Within rVV10, Hf incorporated on the Nb sublattice (site 1 of 2) in hexagonal niobium selenide (NbSe₂) [No. 194] (on 1 of 12 sublattice sites) is found to have a ΔE_sub of -1.11 eV.

Ag substituting for Co in TiCoSi [P-62m] (1 in 9) was studied in hybrid DFT (HSE06), where its ΔE_sub equals 1.50 eV.

Br incorporated on the C sublattice in CGaTi₂ MAX phase (on 1 of 8 sublattice sites) was studied in DFT (PBEsol) (remark: doubtful), where its ΔE_sub equals 3.33 eV.

Within DFT (PBEsol), Hf incorporated on the Zr sublattice (site 2 of 3) in trigonal As₂Sb₂TiZr₃ [No. 156] (on 1 of 12 sublattice sites) is found to have a ΔE_sub of 0.39 eV.

Zr incorporated on the La sublattice in triclinic barium lanthanum ruthenium oxide (Ba₂LaRuO₆) [No. 2] (on 1 of 4 sublattice sites) was studied in DFT (r2SCAN) (remark: not the ground state), where its ΔE_sub equals -1.16 eV.

P incorporated on the C sublattice (next to 3 Hf and 3 Nb) in rhombohedral hafnium tantalum niobium carbide (HfTaNb₂C₄) [No. 160] (on 1 of 16 sublattice sites) was studied in DFT (PBEsol), where its ΔE_sub equals 1.15 eV.

S substituting for As (site 1 of 5) in In7As5Sb2 [Cm] (1 in 15) was studied in BEEF-vdW (remark: doubtful), where its ΔE_sub equals -0.41 eV.

Within r2SCAN+SOC, As substituting for Sb (next to 3 Ca, 1 Hf and 2 Zr) in Ca2HfZrSb4 [P2/m] (1 in 16) (remark: doubtful: it includes the strain energy of another functional's geometry) is found to have a ΔE_sub of -0.67 eV.

Ge incorporated on the Al sublattice in hexagonal aluminum boride (AlB₂) [No. 191] (on 1 of 8 sublattice sites) was studied in DFT (r2SCAN), where its ΔE_sub equals 2.74 eV.

Ca incorporated on the Ba sublattice (site 2 of 2) in trigonal barium scandium zirconium oxide (Ba₃ScZr₂O₉) [No. 164] (on 1 of 6 sublattice sites) was studied in MACE-MPA-0 (machine-learned potential), where its ΔE_sub equals 0.28 eV.

Within r2SCAN+rVV10, Si substituting for As in Ga7AlP6As2 [Cmm2] (1 in 4) is found to have a ΔE_sub of 1.67 eV.

Within MACE-MPA-0+D3(BJ) (machine-learned potential), Zn incorporated on the Hf sublattice in monoclinic hafnium sulfide (HfS₃) [No. 11] (on 1 of 12 sublattice sites) is found to have a ΔE_sub of 5.13 eV.

Within DFT (PBEsol), Hf incorporated on the In sublattice (site 2 of 2) in rhombohedral Al₂As₅BIn₂ [No. 160] (on 1 of 8 sublattice sites) (remark: doubtful) is found to have a ΔE_sub of 0.17 eV.

Zn incorporated on the In sublattice (next to 1 As and 3 Sb) in trigonal Al₂As₂InSb [No. 156] (on 1 of 8 sublattice sites) was studied in MACE-MPA-0 (machine-learned potential), where its ΔE_sub equals -0.31 eV.

Within hybrid DFT (HSE06), Ta substituting for Hf in CsRbAg2HfSe4 [P2] (1 in 4) (remark: doubtful: it includes the strain energy of another functional's geometry) is found to have a ΔE_sub of 2.70 eV.

Cu substituting for Rh in MoIr2Rh [Cmcm] (1 in 8) was studied in DFT (r2SCAN), where its ΔE_sub equals 1.06 eV.